First-principles data

Calculations on Fm-3m NaCl(100) on F-43m AlP(100) with r2SCAN+rVV10 yield a work of separation W_sep of 0.541 J/m^2, a minimum atom–atom distance between film and substrate of 2.77 angstrom and an interface dipole of -2.42 eV.
Calculations on Fm-3m Al(100) on I-42d AgAlSe2(110) with r2SCAN+rVV10 (remark: this method failed a lab check: work of separation) yield a work of separation W_sep of 0.734 J/m^2.
With r2SCAN+rVV10, we obtain for Sb₂Te₃(0001)/PtF₄(100) a work of separation W_sep of 0.745 J/m^2, a minimum atom–atom distance between film and substrate of 2.65 angstrom and an interface dipole of -4.95 eV.
Calculations on Pm-3m VRh3(100) on Pnma SrV2O6(001) with r2SCAN+rVV10 (remark: this method failed a lab check: work of separation) yield a work of separation W_sep of 2.31 J/m^2.
With r2SCAN+rVV10, we obtain for CaI₂(0001)/As₂Te₃(201) a work of separation W_sep of 0.160 J/m^2, a minimum atom–atom distance between film and substrate of 3.85 angstrom and an interface dipole of -0.110 eV.
Calculations on Ca₂SnO₄(101)/GdVO₄(110) with r2SCAN+rVV10 yield a work of separation W_sep of 1.21 J/m^2, a minimum atom–atom distance between film and substrate of 2.23 angstrom and an interface dipole of -1.88 eV.
With r2SCAN+rVV10, we obtain for YCuS₂(100)/monoclinic BiVO₄(11-1) a work of separation W_sep of 0.755 J/m^2, a minimum atom–atom distance between film and substrate of 2.27 angstrom and an interface dipole of 2.12 eV.
With r2SCAN+rVV10, we obtain for Ba₅Sb₄(001)/Te₂SO₇(010) a work of separation W_sep of 0.698 J/m^2, a minimum atom–atom distance between film and substrate of 2.68 angstrom and an interface dipole of -3.40 eV.
With r2SCAN+rVV10, we obtain for Co₂Si(001)/MgNb₂O₆(010) (remark: this method failed a lab check: work of separation) a work of separation W_sep of 1.32 J/m^2.
With r2SCAN+rVV10, we obtain for Ni₃Si(111)/LaPd₃(110), lattice match 3 a work of separation W_sep of 3.24 J/m^2, a minimum atom–atom distance between film and substrate of 2.35 angstrom and a contact potential difference Φ(Ni₃Si) − Φ(LaPd₃) of 1.01 eV.
With r2SCAN+rVV10, we obtain for Pm-3m NiAl(110) on Pmn21 Te2SO7(110) (remark: this method failed a lab check: work of separation) a work of separation W_sep of 1.22 J/m^2.
With r2SCAN+rVV10, we obtain for Au(111)/In₄Te₃(010) (remark: this method failed a lab check: work of separation) a work of separation W_sep of 0.715 J/m^2.